First-principles data

PtAuGa2 intermetallic, (110)-oriented film, about 9 Å thick (on the ordered crystal's own axes), with Zn for the outermost Ga; r²SCAN (remark: doubtful); density of states within about 0.2 eV of the Fermi energy 0.251 states/eV per atom
FePtCu2 intermetallic [P4mm], (110) surface plane, 3.8 Å film; HSE; density of states within about 0.2 eV of the Fermi energy 0.252 states/eV per atom; spin polarization P close to the Fermi level 0.07 %; max. atomic spin moment m_s 3.558 μB
Pt3Ni intermetallic, (100)-oriented film, about 8 Å thick; r²SCAN; density of states within about 0.2 eV of the Fermi energy 1.179 states/eV per atom; spin polarization P close to the Fermi level -43.86 %; max. atomic spin moment m_s 1.054 μB
Mg3Sc3Pd2Au, (10-10) film, about 12 Å thick (on the ordered crystal's own axes), with Ca for the outermost Mg; GAM; density of states within about 0.2 eV of the Fermi energy 0.969 states/eV per atom
CaCuAl intermetallic [Pnma], (100) surface plane, 7.0 Å film; GAM (remark: doubtful); density of states within about 0.2 eV of the Fermi energy 0.430 states/eV per atom
U2Co3Si (uranium cobalt silicide) [P63/mmc], (10-10) surface plane, 8.7 Å film; optPBE-vdW; density of states within about 0.2 eV of the Fermi energy 1.619 states/eV per atom; spin polarization P close to the Fermi level 17.13 %; max. atomic spin moment m_s 1.536 μB
Sc2AuAl3 [P63/mmc], (10-10) surface, 4.6 Å film; GGA-PBEsol; density of states within about 0.2 eV of the Fermi energy 1.075 states/eV per atom
NbCo2Cu intermetallic [Fm-3m], (110) surface plane, 8.2 Å film; r²SCAN; density of states within about 0.2 eV of the Fermi energy 0.759 states/eV per atom
PtAg3 [I4/mmm], (100) surface, 6.1 Å film; HSE12s+SOC; density of states within about 0.2 eV of the Fermi energy 0.268 states/eV per atom
Sr3Mg2Au3Sn intermetallic [Amm2], (010) surface plane, 13.5 Å film; r2SCAN+D3(BJ)+SOC; density of states within about 0.2 eV of the Fermi energy 0.577 states/eV per atom
NPTi3(110) slab [Cmcm], 9.1 Å film; r²SCAN; density of states within about 0.2 eV of the Fermi energy 0.691 states/eV per atom
Pd8Cu intermetallic [I4/mmm], (110) surface plane, 11.5 Å film; r²SCAN; density of states within about 0.2 eV of the Fermi energy 1.506 states/eV per atom